1. RbLiWO4 [#9]: DFT (r2SCAN) optical dielectric constant calculated with r2SCAN 2.51
2. TbTiNiSb4 [#25]: the learned potential PET-OMat, at its own relaxed structure and not DFT's volume after relaxation with a machine learning potential 23.04 Å^3/atom, formation energy from a machine learning potential at its own optimized geometries -0.472 eV/atom, ML-potential decomposition energy (negative if stable, all structures relaxed with the same potential) 104 meV per atom
3. Rb3OCl [#167]: hybrid DFT (HSE06) calculated energy band gap 1.82 eV
4. Cs2LiCrCl6 [#164]: r²SCAN+U+rVV10 net magnetization 0.00 μB/atom
5. Ni2MnO6 [#162]: hybrid DFT (HSE06) calculated lowest direct bandgap 2.79 eV
6. barium gallate [#182]: DFT-PBE volume 16.5 Å^3/atom
7. Rh4SbTe7 [R3]: optB86b-vdW net magnetization 0.00 μB/atom
8. Hf4In3 [#191]: DFT (r2SCAN) decomposition energy ΔEd (compound minus competing phases) 22 meV per atom, D(EF) 0.28 per eV per atom